DFT results

Formula, Space group, System, Theory, Remark, Result
Cu2SnCl6, "R-3, No. 148", -, PET-OMat-S+D3(BJ) (machine-learned potential), -, volume 23 Å³/atom
2H-SiC, -, "Rh atom occupying a Si lattice site (Rh_Si), 1/36 substitution", r²SCAN+D3(BJ)-ATM, doubtful, net spin moment of the cell 1 μB; largest spin moment on one atom 0.354 μB
TiMo3, "Cmmm, No. 65", -, TASK, -, theoretical band gap 0.0 eV
KCNSe (010) surface, "P2_1/c, No. 14", film thickness 3.7 Å, DFT-r2SCAN, -, surface energy 0.1 J/m2
ScZr2Zn6, "P6/mmm, No. 191", -, DFT-HSE06, doubtful: it includes the strain energy of another functional's geometry, formation energy -0.3 eV/atom
Sr2Pt4Ga3Sb, "P-4m2, No. 115", "neutral Sb on the Ga site (Sb_Ga) (4-fold site), calculated in a cell of 30 atoms", SOGGA, -, density of states within about 0.4 eV of the Fermi level 0.420 states/eV per atom
HfTi3Bi2P2 (11-20) surface, "P3m1, No. 156", film thickness 3.7 Å, DFT-HSE06, doubtful: it includes the strain energy of another functional's geometry, surface energy 1.0 J/m2
O1-NiO2, -, "Cd atom occupying a Ni lattice site (Cd_Ni), 16.7% Cd doping", LDA (VWN), doubtful, theoretical widest gap near the Fermi level 0.233 eV
ScInAl, P-6m2, "(11-20) surface, 13.9 Å film", N12-SX, doubtful: it includes the strain energy of another functional's geometry, surface energy 1.1 J/m2
La2IrGe3, "P6/mmm, No. 191", "Pd atom occupying an Ir lattice site (Pd_Ir), 1/4 substitution", r²SCAN+D3(BJ)+SOC, -, substitution energy -0.4 eV
Cs2Rb2OAt2, "I4/mmm, No. 139", -, optB86b-vdW, doubtful: it includes the strain energy of another functional's geometry, formation energy -1.4 eV/atom
SnNi3S2Se2, "C2, No. 5", "neutral S on the Sn site (S_Sn), calculated in a cell of 32 atoms", vdW-DF, -, density of states within about 0.4 eV of the Fermi level 0.781 states/eV per atom